| crystal | system | method | remark | log10(R_W(110)/R_SiO$_{2}$) for uptake at 150 °C | log10(R_W(110)/R_SiO$_{2}$) for uptake at 250 °C | log10(R_W(110)/R_SiO$_{2}$) for uptake at 350 °C |
|---|---|---|---|---|---|---|
| bare W(110) versus amorphous SiO2 with 4.1 OH per nm² | initial uptake of HfCl4 after the inhibitor 2,2,6,6-tetramethyl-3,5-heptanedione (enol) (100 Pa; a layer with a one-molecule gap in each cell wherever it stays), precursor at 10 Pa | transition-state theory on r²SCAN+rVV10 (no better than guessing on published processes) | this method missed its lab check on sticking probabilities; first steps on ideal surfaces, not a film's selectivity; one patch of a glass that a learned potential made; the slab has a lower form; this approach missed its lab check on selectivity; uptake on SiO2 may be too low; uptake on W(110) may be too high | 0.0 | 0.0 | 0.0 |